Simulation summary

barium tin oxide in #148 by DFT-r2SCAN → B/G 2.60, speed of sound (longitudinal) 5.01 km/s, transverse speed of sound 2.53 km/s, v$_{m}$ 2.83 km/s, Debye temperature θ$_{D}$ 333 K, theoretical minimum κ$_{L}$ 0.88 W/(m K) [measured: BaSnO3 (Pm-3m): Debye temperature 522 K (ceramic, from elastic constants, 95% dense, ultrasonic pulse-echo); BaSnO3 (cubic, Pm-3m): longitudinal speed of sound 6373 m/s (ceramic, about 95% dense, ultrasonic pulse-echo), transverse speed of sound 3333 m/s (single crystal, 298 K, flux-grown)]
Sc$_{5}$Ir$_{4}$Au in #123 by DFT-r2SCAN (remark: metallic, and in good metals electrons carry most of the heat) → B/G 2.21, speed of sound (longitudinal) 4.73 km/s, transverse speed of sound 2.51 km/s, v$_{m}$ 2.81 km/s, Debye temperature θ$_{D}$ 324 K, theoretical minimum κ$_{L}$ 0.82 W/(m K)
CaZrIrO$_{6}$ in #163 by DFT-r2SCAN → B/G 2.13, speed of sound (longitudinal) 5.45 km/s, transverse speed of sound 2.93 km/s, v$_{m}$ 3.27 km/s, Debye temperature θ$_{D}$ 410 K, theoretical minimum κ$_{L}$ 1.1 W/(m K)
Ca$_{2}$Mg in #139 by DFT-r2SCAN (remark: metallic, and in good metals electrons carry most of the heat) → B/G 1.70, speed of sound (longitudinal) 5.00 km/s, transverse speed of sound 2.87 km/s, v$_{m}$ 3.19 km/s, Debye temperature θ$_{D}$ 289 K, theoretical minimum κ$_{L}$ 0.55 W/(m K)
HfCoB$_{4}$ in #65 by DFT-r2SCAN (remark: metallic, and in good metals electrons carry most of the heat) → B/G 1.42, speed of sound (longitudinal) 7.39 km/s, transverse speed of sound 4.45 km/s, v$_{m}$ 4.92 km/s, Debye temperature θ$_{D}$ 716 K, theoretical minimum κ$_{L}$ 2.2 W/(m K)
CaIn(BO$_{3}$)$_{2}$ in #148 by DFT-r2SCAN (remark: metallic, and in good metals electrons carry most of the heat) → B/G 2.39, speed of sound (longitudinal) 6.66 km/s, transverse speed of sound 3.45 km/s, v$_{m}$ 3.86 km/s, Debye temperature θ$_{D}$ 509 K, theoretical minimum κ$_{L}$ 1.5 W/(m K)
Ba$_{3}$Sr$_{4}$(BO$_{3}$)$_{3}$F$_{5}$ in #186 by DFT-r2SCAN → B/G 1.94, speed of sound (longitudinal) 5.10 km/s, transverse speed of sound 2.82 km/s, v$_{m}$ 3.14 km/s, Debye temperature θ$_{D}$ 383 K, theoretical minimum κ$_{L}$ 1.0 W/(m K)
TiAu$_{3}$Al$_{2}$ in #194 by DFT-r2SCAN (remark: metallic, and in good metals electrons carry most of the heat) → B/G 3.65, speed of sound (longitudinal) 3.92 km/s, transverse speed of sound 1.75 km/s, v$_{m}$ 1.98 km/s, Debye temperature θ$_{D}$ 230 K, theoretical minimum κ$_{L}$ 0.63 W/(m K)
HoAl3(BO3)4 in R32 by DFT-r2SCAN → B/G 2.24, speed of sound (longitudinal) 8.61 km/s, transverse speed of sound 4.55 km/s, v$_{m}$ 5.09 km/s, Debye temperature θ$_{D}$ 730 K, theoretical minimum κ$_{L}$ 2.3 W/(m K)
AgTiO3 in P-1 by DFT-r2SCAN → B/G 2.56, speed of sound (longitudinal) 5.62 km/s, transverse speed of sound 2.85 km/s, v$_{m}$ 3.19 km/s, Debye temperature θ$_{D}$ 410 K, theoretical minimum κ$_{L}$ 1.2 W/(m K)
Y$_{2}$Ni$_{2}$Ir$_{2}$P$_{3}$ in #119 by DFT-r2SCAN (remark: metallic, and in good metals electrons carry most of the heat) → B/G 2.01, speed of sound (longitudinal) 5.63 km/s, transverse speed of sound 3.08 km/s, v$_{m}$ 3.44 km/s, Debye temperature θ$_{D}$ 408 K, theoretical minimum κ$_{L}$ 1.0 W/(m K)
CrFe$_{4}$Ir in #216 by DFT-r2SCAN (remark: metallic, and in good metals electrons carry most of the heat) → B/G 1.80, speed of sound (longitudinal) 5.48 km/s, transverse speed of sound 3.10 km/s, v$_{m}$ 3.45 km/s, Debye temperature θ$_{D}$ 441 K, theoretical minimum κ$_{L}$ 1.2 W/(m K)